DFT results

At the DFT-LDA level, a (001) slab of Au-Al compound AuAl [P4/nmm, tetragonal] (21.0-Å-thick slab) shows a calculated bandgap energy of 0.00 eV. In the lab, bulk AuAl (phase not stated) shows a band gap of 0 eV (metallic, no gap).